Computed values

Calculations on the etch step (*O)SiF3 + HF(g) + MeOH(g) → *OH + CH3OH(g) + SiF4(g) (HF breaking the last Si-O back bond, with MeOH as the proton's relay; once the site has reacted with 2 HF) on (101) surface of α-cristobalite SiO2 with a single-silanol density of 4.9 nm⁻² (in-plane cell area of 1.63 nm²) with r2SCAN+rVV10 (remark: not checked against measurements) yield an energy of co-adsorption of both molecules prior to reaction (exothermic negative) of -1.42 eV, an energy of reaction for infinitely separated reactants and products of -0.10 eV, an E(separated products) − E(separated reactants) at the best site found of -0.19 eV, an energy of the adsorbed products relative to the separated reactants of -1.31 eV and a total desorption energy of the two gaseous products of 1.21 eV.